First-principles data

r2SCAN+rVV10 gives the reaction P=O + H2 → P(H)-OH of one molecule with one P=O bond in phosphorus-doped oxide (PSG) with 1 P per 8 Si (Si₃₂P₄O₇₄ cell) (for one 1.45 Å double bond taken because it yields a low product, the attacked P being bonded to 4 O and the double-bonded O to 1 P) (remark: this method missed its lab check on reaction energies; the glass is a bond-switching model) a free energy of reaction (each gas at 1 bar, 25 °C) of 1.16 eV, a free energy of reaction (each gas at 1 bar, 400 °C) of 1.67 eV and a free energy of reaction (each gas at 1 bar, 900 °C) of 2.36 eV.

r2SCAN+rVV10 gives the reaction Si-O + H2S → Si-SH + H-O of one molecule with one Si-O bond in FSG (SiOF) with 7 at.% F (modeled as Si₃₆F₈O₆₈) (single 1.63 Å bond picked for low TS energy, attacked Si 4-fold coordinated by O, leaving O 2-fold coordinated by Si, bond angle at that O 132°) (remark: this method missed its lab check on reaction energies; the glass is a bond-switching model) a free energy of reaction (each gas at 1 bar, 25 °C) of 1.70 eV, a free energy of reaction (each gas at 1 bar, 400 °C) of 2.30 eV and a free energy of reaction (each gas at 1 bar, 900 °C) of 3.06 eV.

r2SCAN+rVV10 predicts that the reaction Si-CH3 + CH3OH → Si-OCH3 + CH4 of one molecule with one Si-CH3 bond in hydrogenated amorphous silicon carbide (SiC:H) with 42% H (modelled as Si40C44H60) (at one 1.86 Å bond picked as typical, with the attacked Si bonded to 4 C, and the leaving C to 3 H and 1 Si at angles of 107°, 113° and 114° to the bond) (remark: this method missed its lab check on reaction energies; the glass is a bond-switching model) has a free energy of reaction (each gas at 1 bar, with the by-product removed to the gas, 25 °C) of -1.18 eV, a free energy of reaction (each gas at 1 bar, with the by-product removed to the gas, 400 °C) of -1.02 eV and a free energy of reaction (each gas at 1 bar, with the by-product removed to the gas, 900 °C) of -0.79 eV.

r2SCAN+rVV10 gives the reaction Si-O + HCl → Si-Cl + H-O of one molecule with one Si-O bond in SiO₂ (amorphous, densified) (single 1.64 Å bond picked for low TS energy, attacked Si 4-fold coordinated by O, leaving O 2-fold coordinated by Si, bond angle at that O 133°) (remark: this method missed its lab check on reaction energies; the glass is a bond-switching model) a free energy of reaction (each gas at 1 bar, 25 °C) of 0.93 eV, a free energy of reaction (each gas at 1 bar, 400 °C) of 1.50 eV and a free energy of reaction (each gas at 1 bar, 900 °C) of 2.23 eV.

r2SCAN+rVV10 predicts that the reaction Sn-O + H2O → Sn-OH + H-O of one molecule with one Sn-O bond in amorphous SnO₂ network (representative scissile bond of 2.22 Å, attacked Sn center 7-fold coordinated by O, departing O 3-fold by Sn, angled 113° and 139° from that bond) (remark: this method missed its lab check on reaction energies; a learned potential made the glass; other bonds change too; the search is unsure in glasses with a metal; the attacked bond doesn't fully break) has a free energy of reaction (each gas at 1 bar, 25 °C) of 1.31 eV, a free energy of reaction (each gas at 1 bar, 400 °C) of 1.96 eV and a free energy of reaction (each gas at 1 bar, 900 °C) of 2.80 eV.

r2SCAN+rVV10 gives the reaction Ge-Ge + CH3OH → Ge-OCH3 + H-Ge of one molecule with one Ge-Ge bond in amorphous GeSe network (at a representative 2.6 Å bond whose attacked Ge binds 3 Se and 1 Ge and whose leaving Ge binds 2 Se and 1 Ge at 94° and 103° to the bond) (remark: this method missed its lab check on reaction energies; a learned potential made the glass; the attacked bond doesn't fully break) a free energy of reaction (each gas at 1 bar, 25 °C) of 1.28 eV, a free energy of reaction (each gas at 1 bar, 400 °C) of 2.00 eV and a free energy of reaction (each gas at 1 bar, 900 °C) of 2.90 eV.